DFT results

Formula  Symmetry  Case  Functional  Remark  Result  lab value
K2CrAgBr6  Fm-3m  -  PET-OMat-S (machine-learned potential)  without LO-TO splitting  maximum zone-center phonon frequency (no LO-TO splitting) 233 cm⁻¹  -
In5AlP6  Cm  uniaxially strained by +3% along [001]  r2SCAN+D3(BJ)  -  hole effective mass (harmonic mean over directions) 0.207 m0  -
YLuAl2O6  I-42m  -  LDA  -  ΔHf -3.64 eV per atom  -
HfSnPt2S8  C2/m  -  HSE06  -  calculated minimum direct band gap 1.660 eV  -
alpha-tellurium dioxide  P4_12_12  -  HSE06@PBE  -  calculated E_gap 3.99 eV  optical gap 3.75 eV (α)
Pt3Ta2Se8  Pbam  ε_biax = -1% in the (001) plane  SevenNet-0+D3(BJ) (machine-learned potential)  -  strain energy 1.227 meV per atom; direction-averaged in-plane stress σip (positive for tension) -0.954 GPa  -
Rb4TiPtBr12  P-3m1  +0.8% biaxial strain in the (0001) plane  PBEsol  -  average electron effective mass 0.80 m0  -
ordered Mg0.5Zn0.5O  R-3m  ε_biax = -0.5% in the (0001) plane  MACE-MPA-0 (machine-learned potential)  -  strain energy 0.513 meV per atom; direction-averaged in-plane stress σip (positive for tension) -1.689 GPa  -